Within DFT (PBEsol), Ag substituting for Ru in Ta3Ru (Fm-3m) (1 in 8) is found to have an electronic density of states near the Fermi level (within about 0.4 eV) of 0.647 states/eV per atom. Substitutional In on the Al site (In_Al) (next to 12 Ti) in Al3Ti8 (C2/m, no. 12) (substitution level 1/9) was studied in hybrid DFT (HSE06), where its electronic density of states near the Fermi level (within about 0.4 eV) equals 0.627 states/eV per atom. Within BEEF-vdW, a neutral Sr-site vacancy (V_Sr) in Zn4MgSr2Si3 (P-4m2, no. 115) (30-site supercell) is found to have an electronic density of states near the Fermi level (within about 0.4 eV) of 0.302 states/eV per atom. A neutral Ag-on-Mg antisite (next to 4 Ag, 3 Ga and 7 Mg) in Mg6Ag2Ga (P-3m1) (36-atom cell) was studied in DFT-LDA, where its electronic density of states near the Fermi level (within about 0.4 eV) equals 0.280 states/eV per atom.